Calculated properties

At the r²SCAN level, SbAsTe3 in P-3m1 (temperature: 300, doping: 18) shows an electron conductivity effective mass at n = 10¹⁸ cm⁻³ and 300 K of 0.14 m_e, an n-type Fermi surface complexity factor Nv*K* (10¹⁸ cm⁻³, 300 K) of 16.5, an n-type PF_max (best axis, 300 K, τ = 10 fs) of 40.8 μW/(cm K²), a conductivity mass m_cond at 300 K and a hole density of 10¹⁸/cm³ of 0.37 m_e, a Nv*K* (p = 10¹⁸ cm⁻³, T = 300 K) of 3.3 and a maximum p-type power factor along the best axis at 300 K (τ = 10 fs) of 12.3 μW/(cm K²).